TiTaS₂Se₂ (space group P-6m2) by DFT-r2SCAN (remark: doubtful: it includes the strain energy of another functional's geometry) → formation energy from the elements -1.14 eV atom⁻¹
Sn₂SSe (space group Amm2) by rev-vdW-DF2 → formation energy from the elements -0.52 eV atom⁻¹